According to r²SCAN on r²SCAN+rVV10 geometries, one N2 molecule in glassy As2Se3 (one amorphous cell, at the diffusion path's bottleneck, nearest atom 2.19 Å from its center in the gas-free matrix, minimum penetrant–matrix distance N–As 2.99 Å) (remark: not checked against measurements; a learned potential made the glass; what the saddle joins is unconfirmed; the barrier is only a lower bound for its path) has a barrier to permeation (highest point of the easiest path through the glass, relative to the free gas) of 1.21 eV and a barrier to diffusion (highest point of the easiest path through the glass, relative to the lowest site) of 0.91 eV.
According to rev-vdW-DF2 on r²SCAN+rVV10 geometries, one triplet O2 molecule in glassy SnO2 (at one cell's bottleneck, in a ring of 5 Sn and 5 O atoms, centred 1.43 Å from the nearest atom of the undisturbed glass, closest contact O to O 2.15 Å) (remark: not checked against measurements; a learned potential made the glass; the search can miss sites where the gas takes an electron or reacts) has a barrier to permeation (highest point of the easiest path through the glass, relative to the free gas) of 2.95 eV and a barrier to diffusion (highest point of the easiest path through the glass, relative to the lowest site) of 2.20 eV.